DFT results

At the HSE06 level, a Ga atom occupying a Si lattice site in zircon (ZrSiO4) shows a distance from the Ga atom to its nearest neighbour, O (charge +1) of 1.73 Å, a displacement of the Ga atom from the lattice site (charge +1) of 0.28 Å, a distance from the Ga atom to its nearest neighbour, O (charge 0) of 1.76 Å, a displacement of the Ga atom from the lattice site (charge 0) of 0.20 Å, a distance from the Ga atom to its nearest neighbour, O (charge -1) of 1.80 Å and a displacement of the Ga atom from the lattice site (charge -1) of 0.00 Å.
According to DD-RSH-CAM, Ga on Y's site in YAG (Y3Al5O12) [Ia-3d] (remark: this charge state isn't settled) has a distance from the Ga atom to its nearest neighbour, O (charge +3) of 1.90 Å and a displacement of the Ga atom from the lattice site (charge +3) of 0.74 Å.